With PBEsol, we obtain for chromium titanium nitride (CrTiN2) (space group P4/mmm) (under uniaxial strain of +1.2% in the [001] direction) a V/N of 9.0 Å3/atom.

Calculations on TiGeO4 (space group P-421m) (-2.25% isotropic strain within the (001) plane) with CHGNet 0.3.0+D3(BJ) (machine-learned potential) yield a V/N of 9.8 Å3/atom.